Within PBEsol, the Nb-Pd compound NbPd₃ (P6₃/mmc) is found to have a room-temperature resistivity of 23.9 μΩ cm.